Mo(110) with half a monolayer of O adsorbed at three-fold hollows in a (2×1) pattern, N atom (bonded to 2 C and Hf, and to Mo of the surface) of intact adsorbed Hf(NMe2)4, at a coverage of 0.89/nm² by RPBE ΔSCF on r²SCAN+rVV10 geometries (remark: not checked against measurements; partly dissociated, with a bond stretched by over 18%; at best metastable, as a reacted form is lower) -> N 1s core-electron binding energy shift (ΔCEBE) from N attached to 2 C and one Hf in an isolated Hf(NMe2)4 molecule after adding the work function of the surface without adsorbate 0.24 eV
3C-SiC, Zr-on-Si substitution (Zr_Si), neutral defects, 1 × 10²⁰ cm⁻³, 300 K, RTA by PBEsol (partly with r²SCAN force constants) + T-matrix and Boltzmann transport (remark: the same calculation in r2SCAN missed its lab check; may not be converged in the phonon mesh; from a small supercell, whose images affect the defect strongly) -> phonon frequency f_50 at 50% of the accumulated κph 2.6 THz, Λph at 50% cumulative κph 710 nm
dissociation of adsorbed Ru(cyclo[CCHCHCHCHCH]) into Ru* and cyclo[CCHCHCHCHCH]* on Ru(0001) by r²SCAN+rVV10//rev-vdW-DF2 (remark: this method puts whole depositions too far uphill) -> ΔE_rxn (species adsorbed separately) 0.10 eV
β-LiAl (Fd-3m), r2SCAN structure by PBEsol -> ⟨vF⟩ 5.96 ×10⁵ m/s
amorphous Ga-Zn mixed oxide with a molar Ga-to-Zn ratio of 1:5, Zn atom (bonded to 4 O; 3.40 Å from the defect) at an O vacancy holding one H (charge +1; as H on metal; the missing O was bonded to 1 Ga and 3 Zn; nearest metals Zn at 1.5 Å, Zn at 2.1 Å, Zn at 2.1 Å, Ga at 2.4 Å and Zn at 3.4 Å) by r2SCAN (remark: such values missed their lab check; a learned potential made the glass) -> C_Q(⁶⁷Zn) 25.1 MHz, quadrupolar asymmetry 0.77
(101̄0)-oriented 180° domain wall in Al₀.₇₅₀Sc₀.₂₅₀N with the wurtzite structure, inversion domain boundary of zigzag IDB* type, one randomly generated alloy arrangement with 216 sites by r²SCAN+rVV10 -> single-domain lattice parameter a 3.222 Å, single-domain lattice constant c 4.993 Å
formation of the B(OH)₂⁺/Cl⁻ ion pair in electron collisions with free BCl(OH)₂ molecules by r²SCAN-D4//ωB97X-D3(BJ) (remark: not checked against measurements) -> 0 K thermochemical limit for the reaction 8.45 eV
bulk solid SnF₄ (I4/mmm), etch reaction SnF4(s) + 3 HCl(g) → SnFCl3(g) + 3 HF(g) by RPBE//r²SCAN+rVV10 (remark: only r2SCAN+rVV10 has a lab check's verdict) -> energy of the overall reaction per atom removed -0.77 eV
amorphous multicomponent oxide with In, Ga and Zn cations in a mole ratio of 4:1:1, O atom (neighbours In at 2.09 Å (which has 5 O), In at 2.18 Å (5 O), In at 2.27 Å (5 O), In at 2.41 Å (5 O); 2.61 Å from the defect) at an O vacancy (charge 0; the missing O was bonded to 2 In and 1 Ga; nearest metals In at 1.6 Å, In at 1.8 Å, Ga at 2.8 Å, In at 3.2 Å and In at 3.9 Å) by LAK on r²SCAN geometries (remark: such values missed their lab check; a learned potential made the glass; includes a lasting rearrangement of the glass) -> C_Q(¹⁷O) 2.37 MHz, quadrupolar asymmetry 0.83
InGaZnO₄ (amorphous), Ga atom (bonded to 4 O; 3.08 Å from the defect) at interstitial H (charge -1; as a hydroxyl; nearest metals Zn at 2.2 Å, Ga at 2.4 Å, Ga at 2.6 Å, In at 2.7 Å and Ga at 3.1 Å) by r2SCAN (remark: not checked against measurements; a learned potential made the glass; the structure isn't a minimum in HSE06; metals trap two of the electrons, and in HSE06 such forms are almost never as stable as charge +1; includes a lasting rearrangement of the glass; without the cell's charged background, about 0.2 eV higher per unit of positive charge; with the core hole its sign may differ) -> initial-state ΔBE(Ga 1s) vs. the Ga mean in the defect-free film 0.26 eV, Ga 1s BE shift (initial state only, same atom, defective minus pristine) 0.67 eV
Si substituting for Ni at the coincidence interface of NiAl(110) with two sheets of graphene, 1 solute per 1.04 nm², 9:20 surface-cell coincidence, twist 30°, graphene strain 0.8% and -1.2% by r²SCAN+rVV10 (remark: not checked against measurements; an idealized interface, with no sites tried inside the graphene; a lower, rearranged form isn't counted) -> segregation energy at the most stable site, relative to a substitutional site in bulk NiAl (negative = favorable segregation) -1.43 eV
β-Si₃N₄, Hg-on-Si substitution (Hg_Si), overall spin moment 2 μB when the defect charge is 0, 1 μB when it is -1 by HSE06 (remark: such values missed their lab check) -> emission linewidth at 0 K for electron capture by the 0 charge state 0.44 eV
monoclinic HfO₂ (#14), Mo interstitial (Moᵢ), overall spin moment 1 μB when the defect charge is +1, 0 μB when it is 0 by HSE06 (remark: the spin is unsure) -> total mass-weighted distortion ΔQ (+1/0) 2.53 amu^½ Å, ΔR_max between charge states +1 and 0 0.14 Å
O vacancy with added 2 H near the interface of amorphous SiO₂ on amorphous InGaZnO₄ (model 2), within non-crystalline InGaZnO₄, 2.3 Å from interface no. 1 by r2SCAN (remark: one site in one model; shallow levels aren't counted; the passivant doesn't stay bonded at the defect; the defect moves or rebonds away from this site; its depth differs with its charge) -> stable defect charge from VBM to CBM of amorphous InGaZnO₄ 4 e
amorphous In-Zn oxide (In:Zn = 5:1), In atom (neighbours O at 2.11, 2.19, 2.19, 2.25, 2.30 and 2.44 Å; nearest metal In at 3.38 Å; 4.67 Å from the defect) at an O vacancy (charge +1; the missing O was bonded to 3 In; nearest metals In at 2.0 Å, In at 2.0 Å, In at 2.3 Å, Zn at 3.4 Å and Zn at 3.5 Å) by r2SCAN (remark: not checked against measurements; a learned potential made the glass; it may ionize in a larger cell; this method's Ga and In couplings were 30 to 70% too small in two measured radicals; the isotropic part lacks core polarization; this form is never the stable one in HSE06) -> ¹¹⁵In hyperfine tensor average (Axx + Ayy + Azz)/3 109 MHz, principal value of A(¹¹⁵In) with the smallest magnitude 108 MHz, intermediate-magnitude principal value of the ¹¹⁵In hyperfine tensor 108 MHz, ¹¹⁵In hyperfine interaction along the principal axis of strongest coupling 111 MHz
O-substituted InAs (F-43m, As-site dopant fraction 6.25%, dopant concentration 1.1×10²¹ cm⁻³), periodic doping with neutral atoms, cell held at the pristine r2SCAN+rVV10 size and shape by r2SCAN (remark: not checked against measurements) -> mean lattice strain Δa/a on cell relaxation -0.889 %, dopant lattice expansion coefficient β = (Δa/a)/N -8.00 Å^3, computed bandgap shift caused solely by the dopants' lattice strain 0.147 eV
reaction of HF₂⁻(aq) with the low-k SiOCH model cluster Si(CH₃)₂(OH)-CH₃ that cleaves the Si–C bond, 1 M etchant, +3 explicit H2O, direct reaction, no adduct formed by PBE0-D3(BJ)/SMD//B3LYP-D4 (remark: this method missed its lab check; the change with temperature is unreliable; B3LYP-D4 and ωB97M-V disagree, so the saddle may be misplaced) -> log10 of the Eyring rate constant per bond (s⁻¹) at 80 °C and 1 M etchant -13.7
amorphous phase of Nb₂O₅, reaction Nb-O + H2O → Nb-OH + H-O of one molecule with one Nb-O bond, transition state for attack on a representative 2 Å Nb–O bond, attacked Nb coordinated by 6 O, leaving O by 2 Nb at 163° to that bond by r²SCAN+rVV10 (remark: a learned potential made the glass; other bonds change too; the attacked bond doesn't fully break) -> Nb–O distance for the scissile bond (attacked to departing atom) 2.17 Å, interatomic distance from the attacked Nb center to the O of the reacting molecule 2.60 Å, distance d(O–H) between the molecule's O and the H being transferred 1.41 Å, O···H distance (leaving atom to transferred atom) 1.05 Å
5-atom Pd cluster on bare Ta-terminated θ-TaN(0001), best structure from the search, no reaction with the substrate by RPBE (remark: the same calculation in r2SCAN+rVV10 missed its lab check; a larger cell may hold a lower, longer shape) -> cluster binding energy per atom vs. separated adatoms on the surface (positive = bound) -0.04 eV, energy to remove one atom from the cluster as an isolated adatom -0.05 eV, E_bind per atom, free-atom reference (positive = stable) 4.30 eV, splitting energy into 3-atom + 2-atom adsorbed clusters -0.01 eV
an O vacancy in amorphous In-Ga oxide (In:Ga = 2:1), 180-atom sample no. 4, Fermi level at the conduction band minimum, against ½O2 by r2SCAN (remark: a learned potential made the glass; not checked against measurements) -> minimum formation energy among the sites for charge +2 1.49 eV, minimum formation energy among the sites for charge 0 3.07 eV
hydroxylated wurtzite ZnO(0001), with 5.6 bridging OH per nm², after adsorbing 3.7 HCl per nm², 1.08 nm² cell by r²SCAN+rVV10 (remark: a rebuilt layer, which a real surface needn't reach; the polar slab has an unscreened field) -> valence band edge of the slab, referenced to the vacuum level -6.60 eV, lowest unoccupied state of the slab, referenced to the vacuum level -4.86 eV
Si–O bond-breaking reaction of the SiO₂ model cluster Si(OH)₂F-OSi(OH)₃ with HO₂⁻ (O–O bond retained) in water, 3 additional explicit water molecules, 1 M etchant, associative mechanism by r²SCAN-D4/SMD//B3LYP-D4 (remark: this method missed its lab check; the change with temperature is unreliable) -> log10 of the Eyring rate constant per bond (s⁻¹) at 80 °C and 1 M etchant 4.8
Cu (Fm-3m), Al-S pair (Al on Cu's site and S on Cu's site), 108-site supercell, 4.42 Å apart, on lattice sites 4.37 Å apart, sharing 2 host neighbours by r2SCAN (remark: this method missed its lab check on indium's pairs in Cu and Ag) -> binding energy (positive for attraction) -0.012 eV
copper atom replacing hafnium in a free-standing 1T-HfS₂ monolayer by HSE06 (remark: not checked against measurements) -> formation energy when neutral (from fcc Cu and hcp Hf) 6.89 eV
the gas-phase dissociative electron attachment e⁻ + i-C3F7 → CF3CCF3⁻ + F, parent molecule: heptafluoroisopropyl radical by B2GP-PLYP-D3(BJ)//ωB97X-D3(BJ) (remark: not checked against measurements) -> 0 K thermochemical limit for the reaction 2.05 eV
LuNi2Ge2 (I4/mmm) by LAK (remark: not checked against measurements) -> ρλ along the a axis at constant λ 12.2 ×10⁻¹⁶ Ω m², resistivity–mean free path product for transport along c, constant-λ approximation 8.55 ×10⁻¹⁶ Ω m², product of bulk resistivity and electron mean free path, averaged over current directions, with constant mean free path 10.7 ×10⁻¹⁶ Ω m²
dimerized Si(100)-(2×1) with one terminal Si-Cl bond per dimer atom, etch step (*Si)2(*SiCl)SnCl + Cl2(g) → (*Si)(*SiCl)SnCl2 + *SiCl (Cl2 breaking the Sn-Si back bond; Sn in place of the reacting Si atom), periodic slab with a lateral area of 1.18 nm² by HSE06-D3(BJ)//r²SCAN+rVV10 (remark: its k-points omit Γ, so the gap may be too wide) -> computed initial thin-slab band gap including surface states 1.92 eV, vacuum-aligned HOMO level of the starting slab -6.58 eV, position of the slab's lowest empty level prior to reaction, with the vacuum level set to zero -4.66 eV, computed gap between the highest occupied and lowest unoccupied levels of the thin slab with adsorbed products, including surface states 2.00 eV
gas-phase oxidative addition Ru(Me-amd)2(CO) + SiH4 → RuH(Me-amd)2(SiH3)(CO), Me-amd: N,N'-dimethylacetamidinate by PW6B95-D3(BJ)//ωB97X-D3(BJ) (remark: the same calculation in ωB97M-V missed its lab check on transition metals' reaction enthalpies; a species has a lower, rearranged form; the bond is only partly broken in the product) -> enthalpy of reaction at 298 K -97.8 kJ mol⁻¹
amorphous multicomponent oxide with In, Ga and Zn cations in a mole ratio of 3:1:1, O atom (neighbours Zn at 2.03 Å (which has 4 O), Ga at 2.14 Å (4 O), In at 2.20 Å (4 O), In at 2.26 Å (6 O); 2.7 Å from the defect) at an O vacancy (charge +1; the missing O was bonded to 2 In and 1 Ga; nearest metals Ga at 1.8 Å, In at 2.0 Å, In at 2.9 Å, In at 3.3 Å and Zn at 3.3 Å) by HSE06 on r²SCAN geometries (remark: a learned potential made the glass; this form is never the stable one in HSE06) -> s-orbital spin population in the atom's PAW sphere 0.020 electrons, spin-up minus spin-down p occupancy of the atom's PAW sphere 0.106 electrons
sinoite (Si₂N₂O), antisite O on the N sublattice (O_N), charge 0, spin 1/2, about C1 symmetry, nucleus: O with 2 Si at 1.62 to 1.63 Å, 4.4 Å from the atom with the most spin by r²SCAN on HSE06 geometries (remark: this charge is never the stable one) -> CQ(¹⁷O) -5.26 MHz, spin-up minus spin-down electron count in the atom's Voronoi cell 0.005 electrons
Al(110) slab, initially bare, with H surface coverage of 1.1 atoms per square nanometre, lateral cell area of 0.90 nm² by r²SCAN+rVV10 (remark: from a provisional projection) -> average back-bond ICOHP to Al before surface modification (bonds that stay intact, surface Al that receives 1 added H) -2.21 eV, mean ICOHP of the intact Al–Al back bonds after modification, for surface Al bonded to 1 added H -1.91 eV
Mo segregant at the Al-terminated Rh(111)/α-Al₂O₃(0001) coincidence interface, one solute per 0.75 nm² of interface, lattice-matched at 3:1 surface cells with a 30° twist, mismatch strain of -2.2% and -2.2% taken up by Al₂O₃ by PBEsol (remark: the same calculation in r2SCAN missed its lab check; an idealized interface, with no sites tried inside the Al2O3; the cell's two interfaces act on each other across the thin layer) -> Rice-Wang ΔW_sep per solute, solute retained on the cleaved Rh surface (< 0 embrittling) -0.05 eV